AlPdLa (space group #187) by DFT (PBEsol) -> formation energy -0.69 eV per atom
GeBi₂S₂Te₂ (space group #25) by PET-OMat-S (machine-learned potential) -> formation energy -0.11 eV per atom
Ga₂Co₃B₂ (space group #65) by DFT (r2SCAN) -> formation energy -0.11 eV per atom
HgNa₂GeS₄ (space group #121) by hybrid DFT (HSE06) -> formation energy -0.71 eV per atom
SnIr₇ (space group #225) by DFT (r2SCAN) -> formation energy 0.02 eV per atom
BaAlBr6 (space group Fm-3m) by DFT-LDA -> formation energy -1.46 eV per atom
Li₂O (space group #136) by hybrid DFT (HSE06) (remark: doubtful: it includes the strain energy of another functional's geometry) -> formation energy -1.86 eV per atom [measured: Li2O (cubic, Fm-3m): formation enthalpy -597.9 kJ/mol, or -2.066 eV/atom (298.15 K)]
In4Ga3P3As4 (space group R3m) by DFT (r2SCAN) -> formation energy -0.38 eV per atom
Co₂ScK₃O₆ (space group #58) by PBE+U -> formation energy -2.02 eV per atom
PbHgSe2 (space group P4/mmm) by MACE-MPA-0 (machine-learned potential) -> formation energy -0.12 eV per atom
AlPd₆Sb (space group #38) by PET-OMat-S (machine-learned potential) -> formation energy -0.53 eV per atom
AlAgS₂ (space group #156) by WC -> formation energy -0.74 eV per atom